Computed values

Task: estimate the r²SCAN ΔSCF on r²SCAN+rVV10 geometries result for a P atom (bonded to 3 Cl, and to Ir of the surface) of intact adsorbed PCl3 on bare Ir(111) surface (at a coverage of 0.98/nm²) (remark: not checked against measurements; at best metastable, as a reacted form is lower).
Answer: XPS chemical shift of P 2p3/2 vs. P bonded to 3 Cl in PCl$_3$(g) (adsorbate-free surface work function added) -1.89 eV, P 2p3/2 binding-energy shift excluding final-state relaxation, with the pre-adsorption surface work function added (reference: P bonded to 3 Cl in gas-phase PCl$_3$) 1.34 eV and final-state (FS) term of the P 2p3/2 CLS (ref. P bound to 3 Cl in PCl$_3$ gas, adsorbate-free surface WF added) -3.23 eV